{"formula": "isolated AlN(0001) slab of 7 cation planes built from the P6_3mc wurtzite phase", "case": "2×2 surface cell, positive face with 3 OH⁻ added, negative face with 3 H⁺ added, 1 Lu replacing Al per 33 Å² cell, located in the positive face's outermost cation layer", "xc": "r²SCAN+rVV10", "remark": "not checked against measurements; includes a lasting rearrangement of the host", "average effective coordination number of Lu": 5.4, "mean lutetium bond length ⟨d⟩ [Å]": 2.281, "avg. Lu partial charge (Bader) [e]": 2.03, "average change in bond vectors far from the dopants [Å]": 0.00}
{"formula": "reconstructed clean monoclinic HfO2(001) in which each replaced O then gave way to 2 F, at 2.8 per nm²", "case": "recoil ejection of HfF2 from the surface, Hf at z_top − 1.21 Å (z_top = highest atom), HfF2 kicked as one unit along the outward normal with its shared ligands, bonded to the surface via 4 Hf-O and 2 F-Hf, A = 1.06 nm², T = 0 K, 21.6 eV recoil, single trajectory", "xc": "r²SCAN molecular dynamics", "polar ejection angle θ of HfF2O at the moment of escape [degrees]": 34, "translational kinetic energy of HfF2O parallel to the surface at the moment of escape [eV]": 1.16, "internal (rotational + vibrational) kinetic energy of the ejected HfF2O as it comes clear [eV]": 1.20, "Ek(slab) when the HfF2O gets clear of the surface [eV]": 2.11, "maximum slab-atom displacement d_max as the HfF2O clears the surface [Å]": 2.07}
{"formula": "amorphous mixed oxide of indium, gallium and zinc in the atomic proportions 1:2:1", "case": "O atom (bonded to 2 Ga and 1 Zn; 3.32 Å from the defect) at interstitial H (charge +1; as a hydroxyl; nearest metals Ga at 2.5 Å, Zn at 2.5 Å, Zn at 2.6 Å, In at 2.8 Å and Ga at 3.0 Å)", "xc": "HSE06 on r²SCAN geometries", "remark": "such values missed their lab check; a learned potential made the glass", "¹⁷O quadrupolar coupling constant C_Q [MHz]": 5.05}
{"formula": "S at the (10-13)[1-210] symmetric tilt grain boundary of hcp Ru", "case": "solute swapped for a Ru atom 1.7 Å from the plane of the boundary, one per 0.67 nm² of boundary area", "xc": "r²SCAN", "remark": "this method missed its lab check", "energy of the segregated solute minus that of the solute on a substitutional site in bulk Ru [eV]": -0.46}